DFT results

Q: What does ωB97M-V/SMD//B3LYP-D4 with no outer waters give for [Ru(C₂H₃O₂)₂(H₂O)₄] in aqueous solution (octahedral, singlet, ligand bound by 2 carboxyl O; ligand, in any protonation state: acetate)?
A: The partial charge on Ru from IAO population analysis is 0.88 e, the mean intrinsic atomic orbital charge per acetate ligand is -0.65 e, the ⟨q_IAO⟩ of the H₂O ligands is 0.11 e and the maximum hydrogen IAO charge is 0.432 e.

Task: estimate the ωB97M-V/SMD//B3LYP-D4 with no outer waters result for [Ru(C₂O₄)(OH)(H₂O)₃]⁻ in aqueous solution (octahedral, singlet, ligand bound by 2 carboxyl O; ligand, in any protonation state: oxalate).
Answer: partial charge on Ru from IAO population analysis 0.86 e, IAO partial charge summed over the oxalate ligand -1.56 e, net charge of the coordinated OH group in the intrinsic atomic orbital basis -0.70 e, ⟨q_IAO⟩ of the H₂O ligands 0.13 e and maximum hydrogen IAO charge 0.428 e